DFT results

Formula; Case; Theory; Result
the gas-phase reaction AlH2(tBu) → AlH + isobutane; -; PBE0-D3(BJ); "imaginary frequency of the transition state (absolute value) 850 cm^-1; internuclear distance of the partially broken Al-H bond in the activated complex 1.589 Å; internuclear distance of the partially broken Al-C bond in the activated complex 2.405 Å; r‡(C···H), forming 1.866 Å"
gas-phase reaction Si(iBu)Cl3 → SiHCl3 + Me2C=CH2; -; PBE0-D3(BJ); "imaginary frequency of the transition state (absolute value) 373 cm^-1; internuclear distance of the partially broken C-H bond in the activated complex 1.969 Å; internuclear distance of the partially broken Si-C bond in the activated complex 2.029 Å; r‡(Si···H), forming 1.540 Å"
gas-phase reaction AlMe2(iPr) → AlHMe2 + propene; -; PBE0-D3(BJ); "imaginary frequency of the transition state (absolute value) 704 cm^-1; internuclear distance of the partially broken C-H bond in the activated complex 1.697 Å; internuclear distance of the partially broken Al-C bond in the activated complex 2.152 Å; r‡(Al···H), forming 1.677 Å"
gas-phase reaction MoO(OiPr)4 → MoO(OH)(OiPr)3 + propene; -; PBE0-D3(BJ); "imaginary frequency of the transition state (absolute value) 901 cm^-1; internuclear distance of the partially broken C-H bond in the activated complex 1.208 Å; internuclear distance of the partially broken O-C bond in the activated complex 2.348 Å; r‡(O···H), forming 1.570 Å"
the gas-phase reaction BCl2(NHiPr) → BCl2(NH2) + propene; -; PBE0-D3(BJ); "imaginary frequency of the transition state (absolute value) 1646 cm^-1; internuclear distance of the partially broken C-H bond in the activated complex 1.260 Å; internuclear distance of the partially broken N-C bond in the activated complex 2.267 Å; r‡(N···H), forming 1.567 Å"
gas-phase reaction ZnF2 + H2O → ZnF(OH) + HF; -; PBE0-D3(BJ); "imaginary frequency of the transition state (absolute value) 464 cm^-1; internuclear distance of the partially broken O-H bond in the activated complex 1.248 Å; internuclear distance of the partially broken Zn-F bond in the activated complex 2.065 Å; r‡(F···H), forming 1.119 Å; r‡(Zn···O), forming 1.880 Å"
gas-phase reaction AlH(N(CH3)2)2 → AlH2(N(CH3)2) + CH3NCH2; -; PBE0-D3(BJ); "imaginary frequency of the transition state (magnitude) 547 cm^-1; carbon-hydrogen distance in the activated complex (bond being broken) 1.75 Å; aluminum-nitrogen distance in the activated complex (bond being broken) 2.008 Å; d(Al–H) at the transition state for the incipient bond 1.708 Å"
gas-phase reaction TaEt5 + H2O → TaEt4(OH) + C2H6; -; PBE0-D3(BJ); "imaginary frequency of the transition state (absolute value) 1061 cm^-1; internuclear distance of the partially broken O-H bond in the activated complex 1.169 Å; internuclear distance of the partially broken Ta-C bond in the activated complex 2.455 Å; r‡(C···H), forming 1.457 Å; r‡(Ta···O), forming 2.211 Å"
gas-phase reaction InH2(vinyl) → InH3 + C2H2; -; PBE0-D3(BJ); "imaginary frequency of the transition state (absolute value) 883 cm^-1; internuclear distance of the partially broken C-H bond in the activated complex 1.803 Å; internuclear distance of the partially broken In-C bond in the activated complex 2.380 Å; r‡(In···H), forming 1.830 Å"
gas-phase reaction GeH3(NEt2) → GeH3(NHEt) + C2H4; -; PBE0-D3(BJ); "imaginary frequency of the transition state (absolute value) 1012 cm^-1; internuclear distance of the partially broken C-H bond in the activated complex 1.730 Å; internuclear distance of the partially broken N-C bond in the activated complex 1.567 Å; r‡(N···H), forming 1.139 Å"
the gas-phase reaction Pb(OEt)4 → PbH(OEt)3 + MeCHO; -; PBE0-D3(BJ); "imaginary frequency of the transition state (absolute value) 832 cm^-1; internuclear distance of the partially broken C-H bond in the activated complex 1.444 Å; internuclear distance of the partially broken Pb-O bond in the activated complex 2.451 Å; r‡(Pb···H), forming 1.966 Å"
gas-phase reaction GaCl2(NEtMe) → GaCl2(NHMe) + C2H4; -; PBE0-D3(BJ); "imaginary frequency of the transition state (absolute value) 877 cm^-1; internuclear distance of the partially broken C-H bond in the activated complex 1.769 Å; internuclear distance of the partially broken N-C bond in the activated complex 1.546 Å; r‡(N···H), forming 1.127 Å"
gas-phase reaction GaEtCl2 → GaHCl2 + C2H4; -; PBE0-D3(BJ); "imaginary frequency of the transition state (absolute value) 805 cm^-1; internuclear distance of the partially broken C-H bond in the activated complex 1.695 Å; internuclear distance of the partially broken Ga-C bond in the activated complex 2.086 Å; r‡(Ga···H), forming 1.660 Å"
gas-phase reaction ScH3 + H2O → ScH2(OH) + H2; -; PBE0-D3(BJ); "imaginary frequency of the transition state (absolute value) 772 cm^-1; internuclear distance of the partially broken O-H bond in the activated complex 1.130 Å; internuclear distance of the partially broken Sc-H bond in the activated complex 1.962 Å; R(H-H) at the transition state, bond formation 1.183 Å; r‡(Sc···O), forming 2.063 Å"
gas-phase reaction Al(NEt2)3 + H2S → Al(NEt2)2(SH) + HNEt2; -; PBE0-D3(BJ); "imaginary frequency of the transition state (absolute value) 120 cm^-1; internuclear distance of the partially broken S-H bond in the activated complex 1.404 Å; internuclear distance of the partially broken Al-N bond in the activated complex 1.841 Å; r‡(N···H), forming 1.871 Å; r‡(Al···S), forming 2.676 Å"
the gas-phase reaction AlH2(N(CH3)2) → AlH3 + CH3NCH2; -; PBE0-D3(BJ); "imaginary frequency of the transition state (magnitude) 490 cm^-1; carbon-hydrogen distance in the activated complex (bond being broken) 1.873 Å; aluminum-nitrogen distance in the activated complex (bond being broken) 2.001 Å; d(Al–H) at the transition state for the incipient bond 1.692 Å"
gas-phase reaction BMe3 + H2S → BMe2(SH) + CH4; -; PBE0-D3(BJ); "imaginary frequency of the transition state (absolute value) 920 cm^-1; internuclear distance of the partially broken S-H bond in the activated complex 1.613 Å; internuclear distance of the partially broken B-C bond in the activated complex 1.754 Å; r‡(C···H), forming 1.442 Å; r‡(B···S), forming 2.104 Å"
gas-phase reaction YMe3 + NH3 → YMe2(NH2) + CH4; -; PBE0-D3(BJ); "imaginary frequency of the transition state (absolute value) 1303 cm^-1; internuclear distance of the partially broken N-H bond in the activated complex 1.312 Å; internuclear distance of the partially broken Y-C bond in the activated complex 2.485 Å; r‡(C···H), forming 1.476 Å; r‡(Y···N), forming 2.278 Å"
gas-phase reaction InH3 + NH3 → InH2(NH2) + H2; -; PBE0-D3(BJ); "imaginary frequency of the transition state (absolute value) 1276 cm^-1; internuclear distance of the partially broken N-H bond in the activated complex 1.438 Å; internuclear distance of the partially broken In-H bond in the activated complex 2.091 Å; R(H-H) at the transition state, bond formation 0.967 Å; r‡(In···N), forming 2.176 Å"
gas-phase reaction SiH3CH3 → SiHCH3 + H2; -; PBE0-D3(BJ); "imaginary frequency of the transition state (magnitude) 1050 cm^-1; shortest Si-H distance in the transition state (breaking bond) 1.535 Å; longest Si-H distance in the transition state (breaking bond) 1.661 Å; H–H distance of the newly forming bond in the transition structure 1.094 Å"
gas-phase reaction Sb(OMe)3 + H2O → Sb(OH)(OMe)2 + MeOH; -; PBE0-D3(BJ); "imaginary frequency of the transition state (absolute value) 531 cm^-1; internuclear distance of the partially broken O-H bond in the activated complex 1.338 Å; internuclear distance of the partially broken Sb-O bond in the activated complex 2.144 Å; r‡(O···H), forming 1.104 Å; r‡(Sb···O), forming 2.193 Å"
the gas-phase reaction Ir(EtCp)(cod) + HF → IrF(cod) + EtCpH; cod: 1,5-cyclooctadiene; PBE0-D3(BJ); "imaginary frequency of the transition state (absolute value) 793 cm^-1; internuclear distance of the partially broken F-H bond in the activated complex 1.149 Å; internuclear distance of the partially broken Ir-C bond in the activated complex 3.199 Å; r‡(C···H), forming 1.396 Å; r‡(Ir···F), forming 2.099 Å"
gas-phase reaction TaCl4(NHEt) → TaCl4(NH2) + C2H4; -; PBE0-D3(BJ); "imaginary frequency of the transition state (absolute value) 976 cm^-1; internuclear distance of the partially broken C-H bond in the activated complex 1.237 Å; internuclear distance of the partially broken N-C bond in the activated complex 2.407 Å; r‡(N···H), forming 1.783 Å"
gas-phase reaction Ti(NEtMe)4 + H2S → Ti(NEtMe)3(SH) + HNEtMe; -; PBE0-D3(BJ); "imaginary frequency of the transition state (absolute value) 782 cm^-1; internuclear distance of the partially broken S-H bond in the activated complex 1.589 Å; internuclear distance of the partially broken Ti-N bond in the activated complex 2.041 Å; r‡(N···H), forming 1.366 Å; r‡(Ti···S), forming 3.882 Å"
gas-phase reaction BiH2(OEt) → BiH3 + MeCHO; -; PBE0-D3(BJ); "imaginary frequency of the transition state (absolute value) 870 cm^-1; internuclear distance of the partially broken C-H bond in the activated complex 1.342 Å; internuclear distance of the partially broken Bi-O bond in the activated complex 2.418 Å; r‡(Bi···H), forming 1.994 Å"
gas-phase reaction MoOBr4 + H2 → Mo(O)HBr3 + HBr; -; PBE0-D3(BJ); "imaginary frequency of the transition state (absolute value) 56 cm^-1; H-H distance of the breaking bond at the TS 1.049 Å; internuclear distance of the partially broken Mo-Br bond in the activated complex 2.948 Å; r‡(Br···H), forming 1.587 Å; r‡(Mo···H), forming 1.737 Å"
gas-phase reaction SiCl3(NEt2) → SiHCl3 + EtN=CHMe; -; PBE0-D3(BJ); "imaginary frequency of the transition state (absolute value) 670 cm^-1; internuclear distance of the partially broken C-H bond in the activated complex 1.841 Å; internuclear distance of the partially broken Si-N bond in the activated complex 1.807 Å; r‡(Si···H), forming 1.615 Å"
the gas-phase reaction SiH3(NHEt) → SiH4 + HN=CHMe; -; PBE0-D3(BJ); "imaginary frequency of the transition state (absolute value) 893 cm^-1; internuclear distance of the partially broken C-H bond in the activated complex 1.814 Å; internuclear distance of the partially broken Si-N bond in the activated complex 1.914 Å; r‡(Si···H), forming 1.617 Å"
the gas-phase reaction SiH2(NHtBu)2 + NH3 → SiH2(NH2)(NHtBu) + tBuNH2; -; PBE0-D3(BJ); "imaginary frequency of the transition state (absolute value) 1290 cm^-1; internuclear distance of the partially broken N-H bond in the activated complex 1.345 Å; internuclear distance of the partially broken Si-N bond in the activated complex 1.893 Å; r‡(N···H), forming 1.243 Å; r‡(Si···N), forming 2.026 Å"
gas-phase reaction Se(OEt)2 + NH3 → Se(NH2)(OEt) + EtOH; -; PBE0-D3(BJ); "imaginary frequency of the transition state (absolute value) 184 cm^-1; internuclear distance of the partially broken N-H bond in the activated complex 1.536 Å; internuclear distance of the partially broken Se-O bond in the activated complex 2.152 Å; r‡(O···H), forming 1.031 Å; r‡(Se···N), forming 2.051 Å"
gas-phase reaction Si(nPr)(OMe)3 + NH3 → Si(nPr)(NH2)(OMe)2 + MeOH; -; PBE0-D3(BJ); "imaginary frequency of the transition state (absolute value) 949 cm^-1; internuclear distance of the partially broken N-H bond in the activated complex 1.209 Å; internuclear distance of the partially broken Si-O bond in the activated complex 2.116 Å; r‡(O···H), forming 1.257 Å; r‡(Si···N), forming 1.853 Å"
the gas-phase reaction AsH2(iPr) → AsH + C3H8; -; ωB97M-V; "imaginary frequency of the transition state (absolute value) 587 cm^-1; internuclear distance of the partially broken As-H bond in the activated complex 1.623 Å; internuclear distance of the partially broken As-C bond in the activated complex 2.323 Å; r‡(C···H), forming 1.313 Å"